DFT results

amorphous indium gallium zinc oxide with an atomic ratio of In:Ga:Zn = 1:4:1, O atom (bonded to 1 In and 2 Ga; 2.80 Å from the defect) at interstitial H (charge +1; as a hydroxyl; nearest metals Ga at 2.4 Å, Ga at 2.6 Å, In at 2.6 Å, Zn at 2.8 Å and In at 3.3 Å)
functional: DFT (r2SCAN)
remark: not checked against measurements; a learned potential made the glass; includes a lasting rearrangement of the glass; without the cell's charged background, about 0.2 eV higher per unit of positive charge; with the core hole its sign may differ
O 1s binding energy shift without final-state effects, relative to the O average in the defect-free film: -0.44 eV
ΔE_B(O 1s, initial state) with respect to the same site in the defect-free cell: -0.14 eV